Calculations on the hexagonal stacking band of 4 layers on (111) in InP [F-43m] (both faces together, repeated every 55 Å) with HSE06 on r²SCAN geometries (remark: not checked against measurements) yield a calculated reference band gap, defect-free bulk of 1.350 eV.
Calculations on the coherent (111) twin boundary in BAs [F-43m] (a rotation twin, under 3% compressive strain along the plane's normal, counting the work against that constant stress, repeated every 35 Å) with HSE06 on r²SCAN geometries (remark: not checked against measurements) yield a calculated reference band gap, defect-free bulk of 1.592 eV.
With TASK on r²SCAN geometries, we obtain for the inversion domain boundary of Holt's type on (10-10) in GaAs [P63mc] (repeated every 31 Å) (remark: not checked against measurements) a calculated reference band gap, defect-free bulk of 1.676 eV.
Calculations on the hexagonal stacking band of 4 layers on (111) in CdSe [F-43m] (both faces together, repeated every 57 Å) with TASK on r²SCAN geometries (remark: not checked against measurements) yield a calculated reference band gap, defect-free bulk of 2.027 eV.
Calculations on the IDB* inversion domain boundary on (10-10) in ZnO [P6$_{3}$mc] (under 2% compressive biaxial strain in the plane, repeated every 32 Å) with HSE06 on r²SCAN geometries (remark: not checked against measurements) yield a calculated reference band gap, defect-free bulk of 2.552 eV.
With HSE06 on r²SCAN geometries, we obtain for the intrinsic stacking fault on (111) in ZnTe [F-43m] (under 3% compressive strain along the plane's normal, counting the work against that constant stress, repeated every 48 Å) (remark: not checked against measurements) a calculated reference band gap, defect-free bulk of 2.245 eV.